Within DFT-HSE06, MgIn₂O₄ in Pnma, No. 62 is found to have a computed band gap of 3.00 eV.
Rb₅CuI₄ in I4/mmm, No. 139 was studied in DFT-HSE06, where its computed smallest valence-to-conduction band separation at the same k-point equals 2.41 eV.
Within r2SCANh, Y₃AlO₆ in Cmc2₁, No. 36 is found to have a computed smallest valence-to-conduction band separation at the same k-point of 6.10 eV, a computed band gap with SOC of 5.96 eV, a D_calc of 4.99 g/cc and an E_compound − E_competing phases of 17 meV per atom.
Ag₂PbO₂ in C2/c, No. 15 was studied in DFT-r2SCAN, where its shear modulus μ equals 16 GPa and its elastic modulus equals 43 GPa.
VN in Fm-3m was studied in DFT-PBEsol, where its incompressibility equals 346 GPa. Experiment gives VN (B1, Fm-3m) a bulk modulus of 268 GPa (film on MgO substrate).
A (331)-oriented surface of TaV₃ in Fm3̄m, No. 225 was studied in DFT-PBEsol, where its electron work function equals 4.23 eV.
CrP₂O₇ in P2₁, No. 4 was studied in r2SCAN+U, with HSE06's ε∞, where its static k value equals 10.2.
Within DFT-r2SCAN, Sc4As3Se in Cmmm is found to have an electrical resistivity at 300 K of 16.5 micro-ohm cm.
Within r2SCAN+U+rVV10, Li₂Mn₂Si₂O₇ in Ama2, No. 40 is found to have a heat of formation of -2.62 eV/atom.
ordered Mg₀.₈Cd₀.₂Se in P3m1, No. 156 was studied in Boltzmann equation in r2SCAN+rVV10, where its lattice thermal conductivity anisotropy ratio κ_max/κ_min at room temperature (BTE, r2SCAN) equals 2.74, its smallest eigenvalue of the κ_L tensor at room temperature (r2SCAN-BTE) equals 3.66 W m⁻¹ K⁻¹, its r2SCAN BTE mode-averaged phonon linewidth normalized by frequency at room temperature equals 1.10 %, its orientation-averaged phonon thermal conductivity at room temperature from r²SCAN Boltzmann transport calculations equals 7.90 W m⁻¹ K⁻¹ and its orientationally averaged lattice contribution to the thermal conductivity for a crystallite size of 20 nm at room temperature (vdW-corrected r2SCAN) equals 2.56 W m⁻¹ K⁻¹.
Within r2SCAN+rVV10, YNb₂O₆ in C2/m, No. 12 is found to have an ω_p,b of 2.53 eV, a plasma frequency ω_p along c of 0.10 eV and a free-carrier plasma frequency along the direction where it is highest of 2.53 eV.
Within HSE06 with independent particles, at long wavelengths, TiGeO₄ in Cmmm, No. 65 (wavelength: 589) is found to have a HSE06 independent-particle refractive index in the long-wavelength limit of 2.13 and a static-limit birefringence Δn(0) at the HSE06 independent-particle level of 0.147.